Within DFT (PBEsol), the fcc Ir Σ7(321)[-111] symmetric tilt GB with Mg solute (1.21 solutes per nm² of boundary) (remark: the same calculation in r2SCAN missed its lab check) is found to have a minimum segregation energy over all sites, relative to the most stable bulk Ir site (negative if bound) of -0.19 eV.
A Zn atom (bonded to 3 O; to 4 O without the defect; 2.41 Å from the defect) at an O vacancy holding one H (charge +1; as H on metal; the missing O was bonded to 4 Zn; nearest metals Zn at 1.9 Å, Zn at 1.9 Å, Zn at 2.4 Å, Zn at 3.1 Å and Zn at 3.2 Å) in a-InZnO (In:Zn = 1:2) was studied in r2SCAN meta-GGA (remark: not checked against measurements; a learned potential made the glass; without the cell's charged background, about 0.2 eV higher per unit of positive charge; with the core hole its sign may differ), where its initial-state Zn 1s core-level binding energy shift relative to the Zn average in the defect-free film equals 0.32 eV and its Zn 1s binding energy shift without final-state effects, relative to the same atom in the absence of the defect equals 0.76 eV.
Within HSE06 hybrid DFT, a silicon vacancy (V_Si) in the vicinity of the Si(001)-Si$_2$N$_2$O interface (d = 3.5 Å into Si from interface 2, 4 bonded Si neighbours) (remark: one site in one model; a nearby site is lower; a lower state of another sort isn't counted; includes a wider rearrangement of the stack; its rebonding leaves an atom further out short of a bond; not converged with the cell's size; this method missed its lab check) is found to have a (+1/0) charge transition level above the Si VBM of 0.47 eV, an E$_C$ − E$_t$ (+1/0, Si) of 0.65 eV, a trap energy E$_T$ − E$_V$ for the +1/0 transition, with respect to the a-Si$_2$N$_2$O valence band of 2.26 eV and an E$_C$ − E$_t$ (+1/0, a-Si$_2$N$_2$O) of 2.75 eV.
Within rev-vdW-DF2, the band of the Si-O stretch of OH bonded to Si (mixed with the bend of OH bonded to Si; motion of the slab's own bonds; the higher in wavenumber of 2 such; one mode per cell) at the reacting site after the step H2O(g) → OH* + H* (at the two atoms of one dimer (bare Si and bare Ge)) on otherwise H-passivated Si(001)-(2×1) surface (slab model with a cell area of 2.4 nm²) (remark: the product may have lower forms) is found to have a mean internuclear distance r of the bonds taking part in the stretch of 1.677 angstrom.
Os on C's site in C [Fd-3m] (charge +1, spin 1/2, about D2d symmetry, nucleus: C with 4 C at 1.53 to 1.54 Å, 5.05 Å from the atom with the most spin, mean of 4 alike) was studied in r²SCAN on HSE06 geometries (remark: another electronic state than HSE06's; in a test radical the isotropic part was over 25% off the all-electron value), where its isotropic ¹³C hyperfine coupling constant equals -0.43 MHz and its dipolar part of the ¹³C hyperfine interaction, (A∥ − A$_{iso}$)/2 equals 0.10 MHz.
the reaction Ni(CH3CH(CH3)NC(CH3)NC(CH3)CH3)(iPr-amd)* → Ni(iPr-amd)* + CH3CH(CH3)NC(CH3)NC(CH3)CH3* on Al-terminated NiAl(100) (iPr-amd: N,N'-diisopropylacetamidinate) was studied in rev-vdW-DF2 (remark: this method puts whole depositions too far uphill), where its ΔE$_{rxn}$ (species adsorbed separately) equals -1.29 eV.
The reaction OH* + phenol → OPh* + H2O (surface group's replacement) on hydroxylated bixbyite In$_2$O$_3$(111) surface with a bridging OH density of 3.4 nm⁻² (1.78 nm² simulation cell) was studied in r²SCAN+rVV10 (remark: the product isn't quite the equation's), where its bond distance of the new In-O bond in the product state equals 2.34 angstrom.
The Ag_Cu–P_Cu defect pair in Cu (copper) [Fm-3m] (supercell with 108 lattice sites) was studied in RPBE on rescaled r²SCAN geometries (remark: the same calculation in r2SCAN missed its lab check on indium's pairs in Cu and Ag), where its maximum binding energy among the configurations examined (attraction positive) equals 0.003 eV.